Computed values

Compound & Theory & Remark & Result \\
\hline
amorphous germanium-tellurium-selenium (24 at.% Ge, 14 at.% Te and 62 at.% Se) & r2SCAN+rVV10 & a learned potential made the glass & harmonic heat capacity (500 K) 0.290 J/(g K); harmonic heat capacity (600 K) 0.292 J/(g K) \\
amorphous antimony-tellurium-selenium (49 at.% Sb, 29 at.% Te and 22 at.% Se) & r2SCAN+rVV10 & a learned potential made the glass & harmonic heat capacity (100 K) 0.180 J/(g K); harmonic heat capacity (150 K) 0.199 J/(g K); harmonic heat capacity (200 K) 0.207 J/(g K); harmonic heat capacity (250 K) 0.211 J/(g K); harmonic heat capacity (300 K) 0.213 J/(g K); harmonic heat capacity (400 K) 0.216 J/(g K) \\
a-Si:H (42 at.% H, density 1.881 g/cm³) & r2SCAN+rVV10 & a learned potential made the glass & harmonic heat capacity (500 K) 1.13 J/(g K); harmonic heat capacity (600 K) 1.19 J/(g K) \\
a-SiC0.695 (density 2.348 g/cm³) & r2SCAN+rVV10 & a learned potential made the glass & harmonic heat capacity (100 K) 0.208 J/(g K); harmonic heat capacity (150 K) 0.383 J/(g K); harmonic heat capacity (200 K) 0.536 J/(g K); harmonic heat capacity (250 K) 0.661 J/(g K); harmonic heat capacity (300 K) 0.758 J/(g K); harmonic heat capacity (400 K) 0.891 J/(g K) \\
a-Si26.7Ca9.8Al4.5O37.2N21.8 & r2SCAN+rVV10 & a learned potential made the glass & harmonic heat capacity (100 K) 0.240 J/(g K); harmonic heat capacity (150 K) 0.394 J/(g K); harmonic heat capacity (200 K) 0.523 J/(g K); harmonic heat capacity (250 K) 0.630 J/(g K); harmonic heat capacity (300 K) 0.718 J/(g K); harmonic heat capacity (400 K) 0.847 J/(g K) \\
a-SiC1.128 (density 2.746 g/cm³) & r2SCAN+rVV10 & a learned potential made the glass & harmonic heat capacity (100 K) 0.159 J/(g K); harmonic heat capacity (150 K) 0.333 J/(g K); harmonic heat capacity (200 K) 0.501 J/(g K); harmonic heat capacity (250 K) 0.644 J/(g K); harmonic heat capacity (300 K) 0.761 J/(g K); harmonic heat capacity (400 K) 0.925 J/(g K) \\
a-SiN0.953 (density 3.1 g/cm³) & r2SCAN+rVV10 & a learned potential made the glass & harmonic heat capacity (500 K) 0.930 J/(g K); harmonic heat capacity (600 K) 0.992 J/(g K) \\
cobalt-zirconium metallic glass (84 at.% Co and 16 at.% Zr) & r2SCAN & a learned potential made the glass; some cells are partly ordered & harmonic heat capacity (100 K) 0.230 J/(g K); harmonic heat capacity (150 K) 0.300 J/(g K); harmonic heat capacity (200 K) 0.334 J/(g K); harmonic heat capacity (250 K) 0.352 J/(g K); harmonic heat capacity (300 K) 0.362 J/(g K); harmonic heat capacity (400 K) 0.373 J/(g K) \\